Computed values

[AM05] FeAg in P4/mmm (remark: doubtful: it includes the strain energy of another functional's geometry): mixing enthalpy (reference states: Ag and Fe, both in space group Fm-3m) = 437.5 meV/atom
[PBEsol] Ag3Fe in Pm-3m, cubic (remark: not the ground state; doubtful): mixing enthalpy (reference states: Ag and Fe, both in space group Fm-3m) = 376.6 meV/atom